Formula & Case & Method & Remark & Switching barrier [meV per 8-atom cell] \\
\hline
NbOI$_2$-structured monolayer NbOBr$_2$ & fixed-cell homogeneous polarization reversal path at a biaxial strain of +2% & PBEsol & not checked against measurements & 60.91 \\